Simulation summary

CaBi2O4 in C2/m, calcium interstitial by r2SCAN with HSE06 band edges (remark: further charges may be stable) -> (+/2+) defect level above the top of the valence band 2.85 eV, (+/2+) defect level below the bottom of the conduction band 0.06 eV, (0/+) defect level above the top of the valence band 2.90 eV, (0/+) defect level below the bottom of the conduction band 0.02 eV
Cu2Al2SeS3 in C2, fluorine-for-selenium substitution, in the growth limit that most favours this defect by r2SCAN with HSE06 band edges -> ΔE_f(q = +1) with the Fermi energy at the VBM 0.67 eV, ΔE_f(q = -1) with the Fermi energy at the VBM 4.83 eV, ΔE_f(q = -2) with the Fermi energy at the VBM 7.89 eV, ΔE_f(q = -3) with the Fermi energy at the VBM 10.74 eV
In3AlSb4 in P-43m, interstitial H by HSE -> (−/+) defect level above the top of the valence band 0.58 eV, (−/+) defect level below the bottom of the conduction band 0.26 eV
IrP2 in P21/c, (100) surface, ending in P over Ir, from the bulk band edges by HSE -> CBM depth below vacuum 4.43 eV
ScWN3 in R3c, vacant tungsten site by r2SCAN with HSE06 band edges (remark: further charges may be stable) -> no-phonon line energy for hole trapping by the defect in charge state +1 2.19 eV, lattice relaxation energy for hole capture by the +1 charge state 1.41 eV, mean energy of the phonons coupled to hole capture by a centre of charge +1 76 meV, lower bound on the Huang–Rhys factor S for hole capture in charge state +1 18.6, classical barrier height E_b for nonradiative h⁺ capture at q = +1 0.11 eV
HfZrO4 in Pc, interstitial H next to interstitial H, an ordered alloy by PBE0 -> complex binding energy for H_i (q = +1) + H_i (q = +1) -> (H_i-H_i) (q = +2) (positive if bound) -0.14 eV, complex binding energy for H_i (q = -1) + H_i (q = +1) -> (H_i-H_i) (q = 0) (positive if bound) 0.27 eV, complex binding energy for H_i (q = -1) + H_i (q = -1) -> (H_i-H_i) (q = -2) (positive if bound) 0.35 eV
CaYCuTeSe2 in Cmcm, samarium-for-calcium substitution, in the growth limit that most favours this defect by r2SCAN+rVV10 with HSE06 band edges -> defect formation energy E^f for a mid-gap Fermi level 0.41 eV
zinc-blende SiGe, defect pair of an antimony-for-silicon substitution and a vacant germanium site, ordered arrangement of the alloy atoms by HSE (remark: Sb_Si–v_Ge(-2) can rearrange into a lower defect; Sb_Si–v_Ge can rearrange into a lower defect; v_Ge(-3) can rearrange into a lower defect) -> complex binding energy for Sb_Si (q = +1) + Va_Ge (q = -3) -> (Sb_Si-Va_Ge) (q = -2) (positive if bound) 1.92 eV
CaIrSn2(0 1 0) surface in Cmcm, outermost layer Ca, subsurface 2 Sn by r²SCAN -> surface energy σ 0.74 J/m²
Li4Ta3NbO12 in R3, O vacancy, site 9b at 0.05 0.34 0.61 by r2SCAN with HSE06 band edges (remark: further charges may be stable) -> (+/2+) defect level above the top of the valence band 4.04 eV, (+/2+) defect level below the bottom of the conduction band 1.14 eV, (0/+) defect level above the top of the valence band 4.42 eV, (0/+) defect level below the bottom of the conduction band 0.76 eV
anorpiment (arsenic(III) sulfide), arsenic on the sulfur site, lattice site 2i, frac. coords [0.5, 0.12, 0.76] by r2SCAN+rVV10 with HSE06 band edges -> unpaired electron number in the q = +1 state 0.00, unpaired electron number in the q = 0 state 1, unpaired electron number in the q = -1 state 0.00
magnesium orthosilicate in P-3m1, aluminum-for-silicon substitution by r2SCAN with HSE06 band edges (remark: further charges may be stable) -> (−/0) defect level above the top of the valence band 2.08 eV, (−/0) defect level below the bottom of the conduction band 4.59 eV
thallium bismuth telluride in R-3m, vacant thallium site, in the growth limit that most favours this defect by r2SCAN+rVV10 with HSE06 band edges -> ΔE_f(q = 0) with the Fermi energy at the VBM 0.34 eV, ΔE_f(q = -1) with the Fermi energy at the VBM 0.35 eV
CaRuZn(0 1 1) surface in Imma, outermost layer a half-occupied layer of Zn, subsurface Ca by r²SCAN -> direction-averaged surface stress (tensile positive) 2.7 N/m
Si2BAs(1 0 1) surface in I-42d, outermost layer a half-occupied layer of Si, subsurface As by r²SCAN -> offset of the empty surface band minimum below the bulk CBM 0.11 eV, direction-averaged surface stress (tensile positive) 4.1 N/m
Ca3Al2O6 in I4/mmm, interstitial H, in the growth that favours it most by r2SCAN with HSE06 band edges -> defect formation energy E^f for a mid-gap Fermi level 0.90 eV